Ca2Sb (space group #139), (100) surface plane, 7.1 Å film / PET-OMat-S (machine-learned potential) / surface energy σ: 0.55 J m⁻²
CsGaS2-mC16, neutral gallium vacancy defect, 32-atom cell / HSE06 / computed widest gap in the density of states around E_F: 2.350 eV / computed energy gap between occupied and unoccupied states: 1.221 eV / net magnetic moment of the simulation cell (spin only): 1 Bohr magnetons / highest spin magnetic moment among all atomic sites: 0.373 Bohr magnetons
Pb4Te2SSe (space group Pmmm) / r²SCAN / ΔE_f: -0.53 eV/atom
Ga6P3SbAs2 (space group #5) / GGA-PBE / ΔE_f: -0.32 eV/atom
In2GaAlO6 (space group #187), neutral oxygen vacancy defect (next to 1 Ga and 3 In), 30-atom cell / r²SCAN / mean radial displacement of the defect's first coordination shell (positive outward): -0.033 angstrom / largest host-atom relaxation distance: 0.162 angstrom
Cd2PI (space group #156) / GGA-PBEsol (remark: without LO-TO splitting) / top zone-centre optical mode: 300 cm⁻¹
RuPdSi4 (space group R-3m), (11-20) surface, 8.1 Å film / r²SCAN (remark: doubtful: it includes the strain energy of another functional's geometry) / surface energy σ: 1.28 J m⁻²
NiSe (space group #129), sheet, 2 layers / PBE+D3(BJ) / electron work function: 4.87 eV
Ta2NbVO10 (space group #6) / GGA-PBEsol / average distance from Ta to its 5 nearest neighbors: 1.926 angstrom
MoTiC2 (space group #187), (11-20) surface plane, 3.6 Å film / GGA-PBE (remark: doubtful: it includes the strain energy of another functional's geometry) / surface energy σ: 2.00 J m⁻²
ZnWO4 (space group #13), (010) surface plane, 11.4 Å film / WC / computed smallest direct gap: 3.152 eV
Fe2AsI (space group #99), tin incorporated on the arsenic sublattice, 12.5% Sn / rev-vdW-DF2 / density of electronic states g(E) within roughly 0.4 eV on either side of the Fermi level: 0.702 states/eV per atom / spin polarization near E_F: -7.71 % / net magnetic moment of the simulation cell (spin only): 36.54 Bohr magnetons / highest spin magnetic moment among all atomic sites: 2.304 Bohr magnetons
LaYH6O6 (space group #174), neutral interstitial oxygen, 28-atom cell, from the pure elements / r²SCAN / ΔE_f: 0.61 eV
Al3Co (space group #221) / MEAM (force field) / K_0: 117 GPa
Cd6S5Se (space group #156), neutral lithium in an interstitial position, 36-atom cell / GGA-PBE / computed widest gap in the density of states around E_F: 1.029 eV / computed energy gap between occupied and unoccupied states: 0.000 eV
BaN2 (space group #15), (010) surface plane, 8.7 Å film / r²SCAN / surface energy σ: 0.68 J m⁻²
α-GeSe / GGA-PBEsol (remark: doubtful: it includes the strain energy of another functional's geometry) / ΔE_f: -0.23 eV/atom; vs measured: formation enthalpy -50.3 kJ/mol (298.15 K)
Ga2S3 (space group #148), (11-20) surface plane, 6.2 Å film / r²SCAN+rVV10 (remark: doubtful: the cells may differ in a second way, such as a distortion that only some of them made, so their differences needn't come from the stated change) / EA: 4.07 eV
BiInSe3 (space group #160), sheet, 2 layers / PBE+D3(BJ) / cleaving energy: 0.40 J m⁻²
1T-HfS2 (space group #164), sheet, 5 layers / GLLB-SC / directional harmonic mean hole mass ⟨1/m_h*⟩⁻¹: 3.791 m0
InAlO3 (space group R3c), neutral F interstitial, 40-atom cell / LDA / net magnetic moment of the simulation cell (spin only): 1 Bohr magnetons / highest spin magnetic moment among all atomic sites: 0.126 Bohr magnetons
LaYSc2O6 (space group #8) / GGA-PBEsol (remark: doubtful) / directional harmonic mean hole mass ⟨1/m_h*⟩⁻¹: 2.132 m0
Hg2MgS2Se (space group #119), (100) surface plane, 4.2 Å film / HSE03 / E_vac − E_VBM: 5.99 eV
Pb4SnSe5 (space group #139), (100) surface plane, 4.3 Å film / GGA-PBEsol / mean nearest-neighbour distance: 2.803 angstrom / geometric slab thickness excluding atomic radii: 2.321 angstrom / separation of the closest pair of atoms: 2.764 angstrom
ZnGaPS (space group R3m), (11-20) surface, 5.7 Å film / GGA-PBEsol / E_vac − E_VBM: 5.69 eV
ZrTi2N3 (space group #164), neutral zirconium vacancy defect, 24-atom cell, from the pure elements / MACE-MPA-0 (machine-learned potential) / ΔE_f: 2.94 eV
alpha-GeTe (space group #160), neutral tellurium-on-germanium antisite defect, 32-atom cell, Te-rich / GGA-PBEsol / ΔE_f: 0.46 eV
Ga3AsP2O12 (space group #5) / MACE-MPA-0 (machine-learned potential) / polycrystalline shear modulus in the Voigt-Reuss-Hill approximation: 26.23 GPa / Hill-averaged Young's modulus: 60.94 GPa / highest Γ-point phonon frequency of the simulation cell: 1120 cm⁻¹ / alloy formation enthalpy from the P3121 parent compounds GaPO4 and GaAsO4: 1.164 meV atom⁻¹ / ν (Hill average): 0.162 / longitudinal wave speed c_L in a polycrystal: 4.311 km s⁻¹
kochkarite (PbBi4Te7) (space group #164), neutral tellurium vacancy defect (site 3 of 4), 36-atom cell / PBE+D3(BJ) / mean radial displacement of the defect's first coordination shell (positive outward): -0.209 angstrom / largest host-atom relaxation distance: 0.219 angstrom
CaPd5 (space group #191), under +1.6% of biaxial strain in the (0001) plane / GGA-PBEsol / density of electronic states g(E) within roughly 0.4 eV on either side of the Fermi level: 0.836 states/eV per atom
ordered Ge0.25Si0.75O2 (space group #65), neutral silicon vacancy defect (site 1 of 2), 24-atom cell / GGA-PBEsol / mean radial displacement of the defect's first coordination shell (positive outward): 0.115 angstrom / largest host-atom relaxation distance: 0.161 angstrom
Hf3Se5S, sheet / GGA-PBEsol (remark: doubtful: the cell and its end members may not have kept one structure) / mixing energy relative to isostructural HfS2 and HfSe2 sheets: -1.239 meV atom⁻¹